{"formula": "NbHfS4", "sg": "P2/m, #10", "case": "sheet, 1L nanosheet", "xc": "GGA-PBE", "DOS near EF (about ±0.2 eV) [states/eV per atom]": 0.408}
{"formula": "(100) monoclinic sodium nickel oxide surface", "case": "t_film = 7.5 Å", "xc": "r²SCAN", "remark": "doubtful: the cell's symmetry or starting geometry may have kept it from a lower structure", "DOS near EF (about ±0.2 eV) [states/eV per atom]": 0.176, "spin polarisation near the Fermi level [%]": -99.98}
{"formula": "Ti (titanium)", "case": "(10-10) film, ~10 Å thick, outermost Ti replaced by Ta", "xc": "RPBE", "DOS near EF (about ±0.2 eV) [states/eV per atom]": 1.478}
{"formula": "(100) ordered W0.6Mo0.4 surface", "sg": "C2/m, #12", "case": "t_film = 13.0 Å", "xc": "r²SCAN", "DOS near EF (about ±0.2 eV) [states/eV per atom]": 0.707}